Computed values

| Formula | Space group | Method | Remark | Result |
|---|---|---|---|---|
| Ca2BiNbO6 | R-3 | DFT-LDA | doubtful | CBM effective mass 0.86 m0 |
| Li₂SnN₂ | P3̄m1 | DFT (PBEsol) | - | lowest zone-center optical phonon frequency (negative if imaginary) 253.3 cm^-1; isotropic average of the lattice thermal conductivity tensor at 300 K 11.50 W m⁻¹ K⁻¹; lattice thermal conductivity perpendicular to the c axis at 300 K 14.06 W m⁻¹ K⁻¹; κL,c(300 K) 6.371 W m⁻¹ K⁻¹; κl,avg (300 K, no isotope scattering) 11.86 W m⁻¹ K⁻¹ |
| Zn₄SnGeO₈ | F4̄3m | rigid-ion Morse (force field) | - | speed of sound (longitudinal, polycrystalline) 6.149 km/s; S-wave velocity of the polycrystalline material 3.109 km/s; elastic-constant Debye temperature TD 470.9 K |
| Au3NbTe4 | P-43m | DFT (PBEsol) | doubtful | mean electronic dielectric constant ε∞ 11.29; isotropic average of the lattice thermal conductivity tensor at 300 K 3.596 W m⁻¹ K⁻¹; κl,avg (300 K, no isotope scattering) 3.612 W m⁻¹ K⁻¹; n∞ (orientational average) 3.360 |